1. a-Zn–Si–W–Ga–O (19.2 at.% Zn, 8.6 at.% Si, 7.5 at.% W, 2.3 at.% Ga and 62.4 at.% O): r²SCAN with HSE06's shift (remark: a learned potential made the glass) computed optical band gap Eg from the Tauc plot 4.32 eV, refractive index at a wavelength of 633 nm 1.780
2. a-Si–Y–Al–O–N (19.6 at.% Si, 12 at.% Y, 8.4 at.% Al, 40.8 at.% O and 19.2 at.% N): r²SCAN with HSE06's shift (remark: a learned potential made the glass) computed optical band gap Eg from the Tauc plot 4.84 eV, refractive index at a wavelength of 633 nm 1.864
3. a-AsSbPTe (atomic ratio As:Sb:P:Te = 10:45:15:30): r²SCAN with HSE06's shift (remark: a learned potential made the glass; this method failed a lab check: Tauc gap, between like materials) computed optical band gap Eg from the Tauc plot 0.400 eV
4. amorphous Ge16As5S63Se16: r²SCAN with HSE06's shift (remark: a learned potential made the glass; this method failed a lab check: Tauc gap, between like materials) computed optical band gap Eg from the Tauc plot 2.21 eV
5. a-GeAsSbTe (atomic ratio Ge:As:Sb:Te = 9:41:11:39): r²SCAN with HSE06's shift (remark: a learned potential made the glass; this method failed a lab check: Tauc gap, between like materials) computed optical band gap Eg from the Tauc plot 0.655 eV
6. a-Zr–Ti–O (25 at.% Zr, 8.3 at.% Ti and 66.7 at.% O): r²SCAN with HSE06's shift (remark: a learned potential made the glass) computed optical band gap Eg from the Tauc plot 4.31 eV, refractive index at a wavelength of 633 nm 2.247
7. a-Ti–Nb–Te–O (23.3 at.% Ti, 3 at.% Nb, 6.6 at.% Te and 67.2 at.% O): r²SCAN with HSE06's shift (remark: a learned potential made the glass) computed optical band gap Eg from the Tauc plot 3.87 eV, refractive index at a wavelength of 633 nm 2.279
8. a-Si–O–N (37.3 at.% Si, 38.9 at.% O and 23.8 at.% N): r²SCAN with HSE06's shift (remark: a learned potential made the glass) computed optical band gap Eg from the Tauc plot 5.50 eV, refractive index at a wavelength of 633 nm 1.731
9. a-Si–P–O (22.9 at.% Si, 8.9 at.% P and 68.2 at.% O): r²SCAN with HSE06's shift (remark: a learned potential made the glass) computed optical band gap Eg from the Tauc plot 7.75 eV, refractive index at a wavelength of 633 nm 1.490
10. a-Si–B–Li–Al–O (19.5 at.% Si, 8.6 at.% B, 7 at.% Li, 3.9 at.% Al and 61.1 at.% O): r²SCAN with HSE06's shift (remark: a learned potential made the glass) computed optical band gap Eg from the Tauc plot 7.32 eV, refractive index at a wavelength of 633 nm 1.491
11. a-La–Ba–O (29.8 at.% La, 12.8 at.% Ba and 57.4 at.% O): r²SCAN with HSE06's shift (remark: a learned potential made the glass) computed optical band gap Eg from the Tauc plot 4.57 eV, refractive index at a wavelength of 633 nm 2.024
12. amorphous Zn50Si25W20Mg5 oxide: r²SCAN with HSE06's shift (remark: a learned potential made the glass) computed optical band gap Eg from the Tauc plot 4.45 eV, refractive index at a wavelength of 633 nm 1.819
13. amorphous Si oxynitride with 22% N: r²SCAN with HSE06's shift (remark: a learned potential made the glass) computed optical band gap Eg from the Tauc plot 6.09 eV, refractive index at a wavelength of 633 nm 1.594
14. a-Si–Mg–O–N (34.3 at.% Si, 6 at.% Mg, 29.8 at.% O and 29.8 at.% N): r²SCAN with HSE06's shift (remark: a learned potential made the glass) computed optical band gap Eg from the Tauc plot 5.19 eV, refractive index at a wavelength of 633 nm 1.773
15. a-Si–Zr–Al–O–N (25.2 at.% Si, 9.2 at.% Zr, 5.6 at.% Al, 25.8 at.% O and 34.2 at.% N): r²SCAN with HSE06's shift (remark: a learned potential made the glass) computed optical band gap Eg from the Tauc plot 3.73 eV, refractive index at a wavelength of 633 nm 2.035
16. a-Hf–Si–O–N (23.1 at.% Hf, 15.4 at.% Si, 30.8 at.% O and 30.8 at.% N): r²SCAN with HSE06's shift (remark: a learned potential made the glass) computed optical band gap Eg from the Tauc plot 3.69 eV, refractive index at a wavelength of 633 nm 2.190